Calculated properties

1. wurtzite cadmium selenide, -2% axial strain in the [0001] direction: PET-OMat-S (machine-learned potential) strain energy 2.115 meV atom⁻¹, uniaxial tensile stress (negative in compression) -1.120 GPa
2. magnesium iodide (space group R-3m, rhombohedral), ε_biax = -2.4% in the (0001) plane, all other strains zero: PBE+D3(BJ) strain energy 8.504 meV atom⁻¹, average in-plane normal stress (+ tensile, − compressive) -1.716 GPa
3. Cd2MgSSe2 (space group Imm2, orthorhombic), ε_biax = -3.6% in the (001) plane, all other strains zero: DFT-PBE strain energy 25.82 meV atom⁻¹, average in-plane normal stress (+ tensile, − compressive) -4.370 GPa
4. ordered Mg0.5Zn0.5Se0.25Te0.75 (space group Fmm2, orthorhombic), -1% axial strain in the [100] direction: DFT (LDA) strain energy 0.486 meV atom⁻¹, uniaxial tensile stress (negative in compression) -0.553 GPa